MgGa2GeN4 (space group Pmn21) by hybrid DFT (HSE06) → computed band gap 3.63 eV
Cs2InSb2 (space group Pnma) by r²SCAN+rVV10 → computed band gap 0.95 eV
Li2Ti3Pt2AuIn3 (space group I-4m2), start: r²SCAN by GW (G0W0@r²SCAN) → computed band gap 0.84 eV
As2CsCuPt9Si (space group Amm2) by DFT (r2SCAN) → computed band gap 0.00 eV
Al2Ba3Rh3 (space group P-62m) by vdW-DF3-opt2 → computed band gap 0.00 eV
LaTe4Y5 (space group R-3m) by r²SCAN+rVV10 → computed band gap 0.00 eV
wolframite-type MnMoO4 by DFT (r2SCAN) → computed band gap 1.21 eV
ordered CsHg0.75Zn0.25In0.5Al0.5Te3 (space group C2) by hybrid DFT (HSE06) → computed band gap 1.61 eV
CaIn4Te3 (space group I4/mcm) by hybrid DFT (HSE06) → computed band gap 0.00 eV
InN4Zr3 (space group Pm-3m) by DFT (r2SCAN) → computed band gap 0.00 eV
Sr2Ag4Nb3O10 (space group P-42m) by r²SCAN+rVV10 → computed band gap 0.00 eV
CaCu2O3 (space group Cmmm) by HSEsol → computed band gap 2.92 eV
Ru2ZnAs2 (space group P-4c2) by hybrid DFT (HSE06) → computed band gap 0.90 eV
Bi3Mg2O14Ta3 (space group P1) by DFT (r2SCAN) → computed band gap 3.44 eV
RbZn2N2O2F7 (space group C2/m) by HSE06+D3 → computed band gap 3.50 eV
CsLi2Lu2NaO5 (space group Cmcm) by hybrid DFT (HSE06) → computed band gap 5.33 eV
La5Bi2O6 (space group I4/mmm) by DFT (r2SCAN) → computed band gap 0.00 eV
CuSbTeSe (space group Pnma) by HSE06+D3 → computed band gap 0.94 eV
AgIrS2 (space group R3m) by hybrid DFT (HSE06) → computed band gap 1.56 eV
Ag3Cd3Ga11Te20 (space group R3) by hybrid DFT (HSE06) → computed band gap 1.78 eV
ordered CsRb1.5Na0.5TaO4 (space group R3) by PBE0 → computed band gap 5.47 eV
AlCuMg2S4 (space group Pmn2_1) by DD-RSH-CAM with spin-orbit coupling → computed band gap 4.70 eV
Ba2O12Sr2TlV3 (space group I4_1/acd) by hybrid DFT (HSE06) → computed band gap 4.13 eV
Ac2Ge2O7 (space group P-1) by hybrid DFT (HSE06) → computed band gap 5.14 eV